Task: estimate the r²SCAN+rVV10 result for a surface Co atom (bonded to 9 Co, and to Ta of the adsorbate; 0.1 Å below the adsorbate-free surface's top heavy atom) beside intact adsorbed TaCl5 on bare Co(0001) (coverage 1.19 per nm²).
Answer: shortest Co–Co bond length 2.31 angstrom, longest Co–Co bond length 2.50 angstrom and length of the Co-Ta bond to the adsorbed species 2.41 angstrom